Computed values

Task: estimate the r2SCAN meta-GGA result for BaSr3CuO5 (Cmcm).
Answer: maximum local magnetic moment 0.50 μ_B, net magnetization 0.00 T and energy gain of the FM state over the most stable alternative spin configuration -85 meV per magnetic atom